r2SCAN run on LiScSi2O6 clinopyroxene [C2/c] finished: net spin moment = 0.00 μB per atom